{"formula": "O20Sn9Ti", "sg": "#12", "case": "(010)-oriented surface, 5 O termination above TiSn9O10, from the bulk band edges", "xc": "DFT-HSE06", "CBM depth below vacuum [eV]": 5.77}
{"formula": "CoF6Ru", "sg": "#148", "case": "(0001)-oriented surface, half a layer of Co termination above 3 F", "xc": "r²SCAN+U", "sphere-integrated magnetic moment of the topmost cobalt atoms [Bohr magnetons]": 2.60, "sphere-integrated magnetic moment of the topmost ruthenium atoms [Bohr magnetons]": 1.07}